DFT results

[DFT-HSE06] HfZrO4 (space group Pc), Pt_Hf, polar orthorhombic phase, Hf and Zr in alternate (001) planes, charge -3, spin 1/2, about C1 symmetry, nucleus: Zr with 7 O at 2.07 to 2.32 Å, 3.9 Å from the atom with the most spin (remark: this charge is never the stable one): net unpaired spin inside the atomic Voronoi polyhedron = 0.009 electrons, integrated s spin density inside the atomic PAW sphere = 0.002 electrons, N_p↑ − N_p↓ in the atom's PAW sphere = 0.001 electrons, d-projected spin magnetization within the atom's PAW sphere = 0.006 electrons
[r2SCAN on HSE06 geometries] monoclinic HfO2, Ca_Hf–Zr_Hf center, charge -1, spin 1/2, about C1 symmetry, nucleus: Hf with 7 O at 2.03 to 2.27 Å, 3.99 Å from the atom with the most spin (remark: this charge is never the stable one): net unpaired spin inside the atomic Voronoi polyhedron = 0.006 electrons
[r2SCAN on HSE06 geometries] diamond (C), Tc_C, charge +1, spin 1, about Td symmetry, nucleus: C with 4 C at 1.53 to 1.55 Å, 4.39 Å from the atom with the most spin, mean of 12 alike: net unpaired spin inside the atomic Voronoi polyhedron = 0.000 electrons
[DFT-HSE06] 4H-SiC, Ag_Si, 4H polytype, charge +1, spin 1, on the hexagonal site of Si, about C1 symmetry, nucleus: Si with 4 C at 1.86 to 1.89 Å, 1.86 Å from the atom with the most spin: net unpaired spin inside the atomic Voronoi polyhedron = 0.007 electrons, integrated s spin density inside the atomic PAW sphere = -0.003 electrons, N_p↑ − N_p↓ in the atom's PAW sphere = -0.006 electrons, d-projected spin magnetization within the atom's PAW sphere = 0.009 electrons
[PBEsol on HSE06 geometries] Ge-I, Pt_Ge, at the measured lattice, charge -1, spin 1/2, about Cs symmetry, nucleus: Ge with 4 Ge at 2.45 Å, 6.26 Å from the atom with the most spin, mean of 2 alike (remark: not a gapped ground state in this method; sensitive to the k-mesh): net unpaired spin inside the atomic Voronoi polyhedron = 0.008 electrons
[DD-PBE0 on HSE06 geometries] monoclinic ZrO2, Nb_Zr–Si_Zr center, charge 0, spin 1/2, about C1 symmetry, nucleus: Nb with 7 O at 2.00 to 2.51 Å, part of the defect and with the most spin: net unpaired spin inside the atomic Voronoi polyhedron = 0.738 electrons
[DD-PBE0 on HSE06 geometries] cubic Y2O3, Al_Y–Al_Y center, charge +1, spin 1/2, on the Y site with 6 O at a mean 2.28 Å and the Y site with 6 O at a mean 2.28 Å, about C1 symmetry, nucleus: Y with 6 O at 2.24 to 2.34 Å, 3.83 Å from the atom with the most spin (remark: a lower, rearranged state exists): net unpaired spin inside the atomic Voronoi polyhedron = -0.001 electrons
[DD-PBE0 on HSE06 geometries] alpha-quartz SiO2 (space group P3221), C on O's site next to interstitial K, charge 0, spin 1/2, about C1 symmetry, nucleus: K with 8 O at 2.48 to 3.01 Å, part of the defect, 4.96 Å from the atom with the most spin: net unpaired spin inside the atomic Voronoi polyhedron = 0.000 electrons
[PBEsol on HSE06 geometries] hexagonal La2O3 (space group P-3m1), Mn_La, charge +1, spin 3/2, about Cs symmetry, nucleus: Mn with 4 O at 1.76 to 1.83 Å, part of the defect and with the most spin (remark: this charge is never the stable one): net unpaired spin inside the atomic Voronoi polyhedron = 2.533 electrons
[r2SCAN on HSE06 geometries] rutile TiO2 (space group P42/mnm), Al on Ti's site next to interstitial H, charge +1, spin 1/2, about C1 symmetry, nucleus: O with 2 Ti at 1.85 to 2.06 Å and 1 Al at 1.95 Å, 2.68 Å from the atom with the most spin: net unpaired spin inside the atomic Voronoi polyhedron = 0.031 electrons
[r2SCAN on HSE06 geometries] c-Si, Cl_Si, charge 0, spin 1/2, about C1 symmetry, nucleus: Si with 3 Si at 2.31 Å, 4.35 Å from the atom with the most spin (remark: may be spin-contaminated): net unpaired spin inside the atomic Voronoi polyhedron = -0.357 electrons
[DFT-HSE06] zinc-blende SiGe, Mn_i, an ordered alloy, charge +2, spin 5/2, about Td symmetry, nucleus: Si with 4 Ge at 2.40 Å, 4.63 Å from the atom with the most spin, mean of 12 alike: net unpaired spin inside the atomic Voronoi polyhedron = 0.006 electrons, integrated s spin density inside the atomic PAW sphere = 0.001 electrons, N_p↑ − N_p↓ in the atom's PAW sphere = 0.002 electrons
[PBEsol on HSE06 geometries] α-Al2O3, Nb_Al, charge 0, spin 1, about C3 symmetry, nucleus: Al with 6 O at 1.84 to 1.98 Å, 3.57 Å from the atom with the most spin, mean of 3 alike: net unpaired spin inside the atomic Voronoi polyhedron = 0.004 electrons
[DD-PBE0 on HSE06 geometries] β-Ga2O3 (space group C2/m), Mg_Ga–Si_Ga center, charge +1, spin 1/2, on the Ga site with 4 O at a mean 1.84 Å and the Ga site with 6 O at a mean 2.00 Å, about C1 symmetry, nucleus: Ga with 4 O at 1.83 to 1.87 Å, 4.36 Å from the atom with the most spin: net unpaired spin inside the atomic Voronoi polyhedron = 0.001 electrons
[r2SCAN on HSE06 geometries] wurtzite AlN, Si_Al–Ti_Al center, charge +1, spin 1/2, about C1 symmetry, nucleus: Al with 4 N at 1.87 to 1.95 Å, 3.17 Å from the atom with the most spin: net unpaired spin inside the atomic Voronoi polyhedron = 0.008 electrons
[DFT-HSE06] ZrSiO4 (space group I41/amd), La on Zr's site, charge +1, spin 1, about C1 symmetry, nucleus: La with 8 O at 2.30 to 2.60 Å, part of the defect, 4.86 Å from the atom with the most spin (remark: the defect's images may have set the spin's place): net unpaired spin inside the atomic Voronoi polyhedron = 0.011 electrons, integrated s spin density inside the atomic PAW sphere = 0.001 electrons, N_p↑ − N_p↓ in the atom's PAW sphere = 0.011 electrons, d-projected spin magnetization within the atom's PAW sphere = -0.001 electrons, N_f↑ − N_f↓ in the atom's PAW sphere = 0.001 electrons
[DD-PBE0 on HSE06 geometries] HfSiO4 (space group I41/amd), F_O–La_Hf center, charge -1, spin 1/2, about Cs symmetry, nucleus: Hf with 7 O at 2.07 to 2.22 Å and 1 F at 2.37 Å, 3.31 Å from the atom with the most spin (remark: this charge is never the stable one): net unpaired spin inside the atomic Voronoi polyhedron = 0.015 electrons
[DFT-HSE06] wurtzite GaN (space group P63mc), Si on Ga's site next to interstitial N, charge +1, spin 1/2, about Cs symmetry, nucleus: Si with 4 N at 1.69 to 1.78 Å, part of the defect, 2.61 Å from the atom with the most spin: net unpaired spin inside the atomic Voronoi polyhedron = 0.031 electrons, integrated s spin density inside the atomic PAW sphere = 0.012 electrons, N_p↑ − N_p↓ in the atom's PAW sphere = 0.022 electrons, d-projected spin magnetization within the atom's PAW sphere = 0.006 electrons
[DFT-HSE06] c-In2O3, Ga_In–Mo_In center, charge +2, spin 1/2, on the In site with 6 O at a mean 2.19 Å and the In site with 6 O at a mean 2.19 Å, about C1 symmetry, nucleus: Mo with 6 O at 1.82 to 2.21 Å, part of the defect and with the most spin: net unpaired spin inside the atomic Voronoi polyhedron = 0.820 electrons, integrated s spin density inside the atomic PAW sphere = 0.003 electrons, d-projected spin magnetization within the atom's PAW sphere = 0.758 electrons, N_f↑ − N_f↓ in the atom's PAW sphere = 0.001 electrons
[DFT-HSE06] beta-Si3N4, B_Si–Ti_Si center, charge 0, spin 1/2, about Cs symmetry, nucleus: Si with 4 N at 1.73 to 1.76 Å, 3.21 Å from the atom with the most spin, mean of 2 alike: net unpaired spin inside the atomic Voronoi polyhedron = 0.000 electrons, integrated s spin density inside the atomic PAW sphere = -0.001 electrons, N_p↑ − N_p↓ in the atom's PAW sphere = -0.001 electrons, d-projected spin magnetization within the atom's PAW sphere = 0.001 electrons
[DD-PBE0 on HSE06 geometries] rutile SnO2 (space group P42/mnm), Ca_Sn, charge 0, spin 1, about C2v symmetry, nucleus: Sn with 6 O at 2.00 to 2.13 Å, 2.13 Å from the atom with the most spin, mean of 2 alike: net unpaired spin inside the atomic Voronoi polyhedron = -0.006 electrons
[DFT-HSE06] zinc-blende InP (space group F-43m), interstitial H, charge 0, spin 1/2, about C3v symmetry, nucleus: P with 4 In at 2.55 to 2.58 Å, 2.58 Å from the atom with the most spin, mean of 3 alike (remark: this charge is never the stable one): net unpaired spin inside the atomic Voronoi polyhedron = 0.067 electrons, integrated s spin density inside the atomic PAW sphere = 0.008 electrons, N_p↑ − N_p↓ in the atom's PAW sphere = 0.029 electrons, d-projected spin magnetization within the atom's PAW sphere = 0.002 electrons